First-principles data

According to GGA-PBEsol, Ni2InBi3 (space group P4_2/mcm, tetragonal) has an elastic Debye temperature of 172.1 K.
At the GGA-PBEsol level, RhPt3 (space group Fmmm, orthorhombic) shows an elastic Debye temperature of 305.7 K.
At the SevenNet-0 (machine-learned potential) level, ordered ZrTe0.25Se0.75 (space group Pmm2, orthorhombic) shows an elastic Debye temperature of 305.2 K.
According to r2SCAN meta-GGA, K2PdTe2 (space group Cmc2_1, orthorhombic) has an elastic Debye temperature of 131.4 K.
At the HSE06 hybrid DFT level, Y3ScAl4O12 (space group Pm, monoclinic) shows an elastic Debye temperature of 760.1 K.
At the PET-OMAD-S (machine-learned potential) level, Y4Ga3Au (space group Cm, monoclinic) shows an elastic Debye temperature of 238.6 K.
At the GGA-PBEsol level, Ag3Sn4 (space group C2/m, monoclinic) shows an elastic Debye temperature of 177.2 K.
At the GGA-PBEsol level, AuAg2In (space group I-4m2, tetragonal) shows an elastic Debye temperature of 185.4 K.